Simulation summary

Q: What does SCAN+rVV10 give for Cl substituting for C (site 1 of 3) in 6H-SiC (P63mc) (1 in 24) (remark: doubtful: the cell, or its vacuum, may be too small for this result)?
A: The calculated maximum gap around the Fermi energy is 0.538 eV.
Experimentally, undoped SiC (6H, P63mc) has a band gap of 3.0 eV (300 K, indirect).

Task: estimate the r2SCAN+D4 result for the (100) AgHg2BSe4 surface (No. 82) (11.5-Å-thick slab).
Answer: IP 5.66 eV

Q: What does vdW-DF3-opt1 give for a Sn dopant on a Ta site (Sn_{Ta}) in D022 TaAl3 (1/9 substitution)?
A: The N(E) within ~0.4 eV of EF is 0.305 states/eV per atom.

Q: What does DFT (PBEsol) give for Ca substituting for Sr in SrNi2Si2N (I4/mmm) (1 in 5)?
A: The N(E) within ~0.4 eV of EF is 0.344 states/eV per atom.

Q: What does r2SCAN+SOC give for the (101) NbV4Pt5 surface (No. 123) (10.7-Å-thick slab) (remark: doubtful: the cells may differ in a second way, such as a distortion that only some of them made, so their differences needn't come from the stated change)?
A: The N(E) within ~0.2 eV of EF is 0.925 states/eV per atom.

Q: What does PBEsol+DMFT give for InFeB2O6 (No. 148) (remark: not the ground state)?
A: The long-time d-shell moment in the paramagnet (maximum over sites) is 4.737 μ_B and the largest instantaneous d-shell magnetic moment is 4.761 μ_B.

Q: What does rMS-RPBEl give for a S dopant on a Sb site (S_{Sb}) (site 3 of 3) in InAl5As3Sb3 (No. 156) (1/9 substitution)?
A: The calculated E_gap (HOMO-LUMO) is 0.000 eV.

Q: What does r2SCAN+rVV10 give for the (010) surface of Ca2NiWO6 (P21/c) (8.3 Å film)?
A: The electron affinity is 4.04 eV.

Q: What does WC give for CdHfTiO5 (No. 36) (remark: doubtful: it includes the strain energy of another functional's geometry)?
A: The heat of formation is -2.84 eV per atom.

Q: What does HISS give for the (100) LaPt2Zn2 surface (No. 139) (6.0-Å-thick slab)?
A: The calculated band-gap energy is 0.00 eV.

Task: estimate the HSE06 hybrid DFT result for a neutral Si vacancy defect (Vac_{Si}) (next to 1 Ge and 3 Sn) in ordered Sn0.2Ge0.2Si0.6 (No. 12) (30-atom host supercell).
Answer: N(E) within ~0.4 eV of EF 0.166 states/eV per atom

Task: estimate the DFT (PBEsol) result for a (100)-oriented slab of MgLaIrGe2 (film thickness ~12 Å).
Answer: cell parameter a 4.162 Å, cell length b 11.09 Å, nearest-neighbor distance averaged over all atoms 2.626 Å and thickness between the outermost atoms 10.79 Å